First-principles data

The reaction O-H* + Ti(NMe2)4 → O-Ti(NMe2)3* + HNMe2 (first ligand exchange) on hydroxylated m-ZrO2(-111) (4.5 bridging OH nm⁻²) (1.33 nm² supercell) was studied in RPBE//r2SCAN+rVV10 (remark: r2SCAN+rVV10 missed its lab check on barriers), where its activation barrier (from the adsorbed state) equals 0.26 eV, its transition-state energy (relative to the separated reactants) equals 2.05 eV, its reverse barrier (from the adsorbed products) equals 0.41 eV and its overall barrier (largest rise from any state to a later one, desorption included) equals 2.05 eV.

The reaction O-AlEt2* + H2O → O-AlEt(OH)* + C2H6 (co-reactant's ligand exchange; following O-H* + AlEt3 → O-AlEt2* + C2H6; the grafted Al is bonded to one O and one OH of the surface) on a-InGaZnO4 with 6.9 OH/nm² (1.16 nm² supercell) was studied in HSE06-D3(BJ)//r2SCAN+rVV10 (remark: r2SCAN+rVV10 missed its lab check on barriers; one patch of a glass that a learned potential made; the reference surface relaxed to a lower form), where its activation barrier (from the adsorbed state) equals 0.83 eV, its transition-state energy (relative to the separated reactants) equals 0.13 eV and its reverse barrier (from the adsorbed products) equals 0.96 eV.

The reaction SiMe3(NMe2) → C5H14NSi* + H* (by C-H scission, on the surface's metal atoms; SiMe3(NMe2) = (dimethylamino)trimethylsilane) on bare tetragonal W2N(001), of the β-Mo2N type (surface cell area 1.46 nm²) was studied in optB88-vdW//r2SCAN+rVV10 (remark: r2SCAN+rVV10 missed its lab check on barriers; a structure isn't fully relaxed; its electronic state is in doubt; the slab has a lower form), where its activation barrier (from the adsorbed state) equals 0.61 eV and its transition-state energy (relative to the separated reactants) equals -0.89 eV.

The reaction Mo(CO)5* + H2 → Mo(CO)4(H2)* + CO on Cu2O(100) with 5.6 bridging OH per nm² (a model of copper's native oxide), carrying the product of Mo(CO)6 → Mo(CO)5* + CO (surface cell area 1.43 nm²) was studied in r2SCAN+rVV10 (remark: not checked against measurements; a lower path may exist; the ligand could probably leave far faster unaided), where its activation barrier (from the adsorbed state) equals 1.16 eV and its transition-state energy (relative to the separated reactants) equals 1.07 eV.

Within optB88-vdW//r2SCAN+rVV10, the reaction Hf(MeCp)2Me(OMe) → Hf(MeCp)2(OMe)* + Me* (Hf(MeCp)2Me(OMe) = methoxo(methyl)bis(methylcyclopentadienyl)hafnium) on Mo(110) (clean surface) (surface cell area 1.12 nm²) (remark: r2SCAN+rVV10 missed its lab check on barriers; crowded by its periodic images; the adsorbed molecule has a nearly broken bond) is found to have an activation barrier (from the adsorbed state) of 0.93 eV.

The reaction Al(CH3)3(g) → Al(CH3)2* + CH3* (dissociative adsorption; Al(CH3)2 goes to the As atom and CH3 to the Ga atom) at two bonded surface atoms (bare Ga and bare As) on clean GaAs(110) (1.35 nm² cell) was studied in r2SCAN+rVV10 (remark: this method missed its lab check on barriers), where its activation barrier (from the adsorbed state) equals 0.25 eV, its transition-state energy (relative to the separated reactants) equals -0.98 eV and its reverse barrier equals 0.33 eV.

The reaction O-AlMe(OiPr)* → O-AlHMe* + Me2C=O (β-hydride elimination; following O-H* + AlMe2(OiPr) → O-AlMe(OiPr)* + CH4; the grafted Al is bonded to one O and one OH of the surface) on α-Al2O3(0001), hydroxylated, 15.3 bridging OH groups/nm² (1.37 nm² supercell) was studied in RPBE//r2SCAN+rVV10 (remark: not checked against measurements; a lower path may exist), where its activation barrier equals 2.32 eV, its reverse barrier (from the adsorbed products) equals 0.71 eV and its overall barrier (largest rise from any state to a later one, desorption included) equals 2.32 eV.

The reaction OH* + phenol → OPh* + H2O on a-SiO2 (4.1 OH/nm²) (surface cell area 1.45 nm²) was studied in r2SCAN+rVV10 (remark: this method missed its lab check on barriers; one patch of a glass that a learned potential made; the adsorbed and transition states count from slightly different forms of the surface; the slab has a lower form), where its activation barrier (from the adsorbed state) equals 1.52 eV.

Within RPBE//r2SCAN+rVV10, the etch step *TiF + HF(g) → *TiF-F + H (on 1 O) (HF splitting its H-F bond; once the site has reacted with 1 HF) on clean tetragonal SrTiO3(001) with TiO2 as the outermost layer (1.21 nm² supercell) (remark: not checked against measurements; a barrierless path may exist; a higher saddle may lie on the way; a lower path may exist; a surface atom is also pulled from its site) is found to have an activation barrier (from the adsorbed state) of 0.77 eV, a transition-state energy (relative to the separated reactants) of 0.37 eV and a reverse barrier of 1.24 eV.

Within RPBE//r2SCAN+rVV10, the reaction SiH3Cl(g) → SiH3* + Cl* (dissociative adsorption) at the two atoms of one dimer (bare Si and bare Si) on otherwise H-terminated Si(001)-(2×1) (2.36 nm² supercell) (remark: r2SCAN+rVV10 missed its lab check on barriers) is found to have an activation barrier (from the adsorbed state) of -0.08 eV, a transition-state energy (relative to the separated reactants) of 0.25 eV, a reverse barrier of 2.06 eV and an overall barrier (largest rise from any state to a later one) of 0.33 eV.

Within RPBE//r2SCAN+rVV10, the ligand transfer F* + Al(CH3)3 → CH3* + AlF(CH3)2, which hands CH3 to a top Hf atom (originally bonded to 6 F) on amorphous-state HfF4 (1.39 nm² supercell) (remark: r2SCAN+rVV10 missed its lab check on barriers; a higher saddle may lie on the way; a lower path may exist; one site of one small amorphous model) is found to have an activation barrier (from the adsorbed state) of 0.06 eV, a transition-state energy (relative to the separated reactants) of -0.26 eV, a reverse barrier (from the adsorbed products) of 0.24 eV and an overall barrier (largest rise from any state to a later one, desorption included) of 0.64 eV.

The reaction N-H* + N-Hf(NEtMe)3* → (N)2Hf(NEtMe)2* + HNEtMe (later ligand exchange; following N-H* + Hf(NEtMe)4 → N-Hf(NEtMe)3* + HNEtMe; the grafted Hf is bonded to one NH and one NH2 of the surface) on NH2/NH-terminated β-Si3N4(0001) (6.0 NH2 nm⁻², 6.0 NH nm⁻²) (1.50 nm² supercell) was studied in RPBE//r2SCAN+rVV10 (remark: r2SCAN+rVV10 missed its lab check on barriers), where its activation barrier equals 0.94 eV and its reverse barrier (from the adsorbed products) equals 0.76 eV.

Within rev-vdW-DF2//r2SCAN+rVV10, the reaction SiH3Cl(g) → SiH2Cl* + H* (dissociative adsorption) at the two atoms of one dimer (bare Ge and bare Ge) on otherwise H-covered Si(001)-2×1 (2.36 nm² cell) (remark: r2SCAN+rVV10 missed its lab check on barriers) is found to have an activation barrier (from the adsorbed state) of 0.47 eV, a transition-state energy (relative to the separated reactants) of 0.14 eV, a reverse barrier of 1.70 eV and an overall barrier (largest rise from any state to a later one) of 0.47 eV.

The reaction MoO2Cl* → MoO2* + Cl* (further dissociation; following MoO2Cl2 → MoO2Cl* + Cl*; the grafted Mo is bonded to three Rh of the surface) on clean rhodium (111) surface (0.99 nm² supercell) was studied in RPBE//r2SCAN+rVV10 (remark: not checked against measurements; its electronic state is in doubt; r2SCAN+rVV10's magnetism here may be an artefact), where its activation barrier equals 0.67 eV and its reverse barrier equals 0.01 eV.

The reaction CH3* + H* → CH4(g) (recombinative desorption) at two bonded surface atoms (Ga-CH3 and N-H) on otherwise clean GaN(10-10), with one Al atom in the nearest like top site that isn't bonded to the site (1.32 nm² supercell) was studied in RPBE//r2SCAN+rVV10 (remark: r2SCAN+rVV10 missed its lab check on barriers), where its activation barrier equals 2.36 eV and its reverse barrier (from the adsorbed products) equals 1.14 eV.

The reaction AsH3 → AsH2* + H* on bare Ge(100) in the p(2×2) buckled-dimer reconstruction (surface cell area 1.28 nm²) was studied in rev-vdW-DF2//r2SCAN+rVV10 (remark: r2SCAN+rVV10 missed its lab check on barriers; a lower path may exist), where its activation barrier (from the adsorbed state) equals 0.43 eV and its transition-state energy (relative to the separated reactants) equals -0.19 eV.

The etch step *AlBr2 + *Br → AlBr3(g) (the Al is an adatom, and takes Br from the terrace) on Al(111) whose terrace holds 3.6 Br atoms per nm² (1.10 nm² supercell) was studied in r2SCAN+rVV10 (remark: not checked against measurements), where its activation barrier equals 0.04 eV, its reverse barrier (from the adsorbed products) equals 0.38 eV and its overall barrier (largest rise from any state to a later one, desorption included) equals 1.41 eV.

The reaction Sb (adatom) + Si (top layer) → Sb (top layer) + Si (adatom) (an adatom's exchange into the top layer) on bare Si(001)-2×1 surface (2.36 nm² supercell) was studied in r2SCAN+rVV10 (remark: not checked against measurements; a bare dimer is flat rather than buckled in some state; its electronic state is in doubt; other bonds change too), where its activation barrier equals 1.77 eV and its reverse barrier equals 1.58 eV.

The reaction CH3* → CH2* + H* (decomposition of an adsorbed fragment; the group's H moves to a surface C atom that is bonded to its site) at the two atoms of one dimer (C-CH3 and bare C) on otherwise H-covered diamond(001)-2×1 (1.01 nm² supercell) was studied in r2SCAN+rVV10 (remark: this method missed its lab check on barriers), where its activation barrier equals 1.60 eV and its reverse barrier equals 1.87 eV.

The ligand transfer F* + SiHCl(CH3)2 → Cl* + SiHF(CH3)2, which hands Cl to a top Ga atom (originally bonded to 5 F) on GaF3(01-12) at its fivefold site (2.01 nm² supercell) was studied in RPBE//r2SCAN+rVV10 (remark: r2SCAN+rVV10 missed its lab check on barriers), where its activation barrier (from the adsorbed state) equals 0.53 eV, its transition-state energy (relative to the separated reactants) equals 0.50 eV and its reverse barrier (from the adsorbed products) equals 0.53 eV.

Within RPBE//r2SCAN+rVV10, the reaction Si2H6(g) → Si2H5* + H* (dissociative adsorption) at the two atoms of one dimer (bare Si and bare Si) on clean Si(001)-(2×1) surface with one As substituted just below the reaction site (2.36 nm² supercell) (remark: r2SCAN+rVV10 missed its lab check on barriers; a lower path may exist; its electronic state is in doubt) is found to have an activation barrier (from the adsorbed state) of 0.36 eV, a transition-state energy (relative to the separated reactants) of 0.55 eV, a reverse barrier of 1.99 eV and an overall barrier (largest rise from any state to a later one) of 0.55 eV.

Within optB88-vdW//r2SCAN+rVV10, the reaction C5H14NSi* + H2 → SiMe3(NMe2) + H* at a full inhibitor layer of (dimethylamino)trimethylsilane (bound by SiMe3(NMe2) → SiC5H14N* + ½ H2; 1.9 per nm²) on Ru(0001) (clean surface) (surface cell area 1.57 nm²) (remark: r2SCAN+rVV10 missed its lab check on layers' densities and losses; a barrierless path may exist; includes a rearrangement of the surface; the adsorbed molecule has a nearly broken bond) is found to have an activation barrier (from the adsorbed state) of 0.21 eV.

The reaction Si-O + H2 → Si-H + H-O of one molecule with one Si-O bond in borophosphosilicate glass (Si28B6P4O75, B:P:Si = 3:2:14) (local geometry of one site picked for a low-energy final state: 1.62 Å bond from the attacked Si (4 O ligands) to the leaving O (bound to 1 B and 1 Si, 121° apart)) was studied in r2SCAN+rVV10 (remark: barely checked against measurements; the glass is a bond-switching model; other bonds change too; probably about 0.2 eV too low, to judge by coupled cluster on molecules), where its activation barrier (from the molecule's lowest state beside the bond) equals 2.22 eV.

The reaction In(CH3)3(g) + H* → In(CH3)2* + CH4(g) (exchange with a surface group; the molecule's C atom bonds to the surface group's H atom, and the rest of the molecule stays on the surface) at a surface P atom on H-passivated InP(001) with a 2×2 reconstruction (one H per dimer, 1.39 nm² cell) was studied in ωB97M-V//r2SCAN+rVV10 (remark: not checked against measurements), where its activation barrier (from the adsorbed state) equals 1.31 eV, its transition-state energy (relative to the separated reactants) equals 0.28 eV and its reverse barrier (from the adsorbed products) equals 1.48 eV.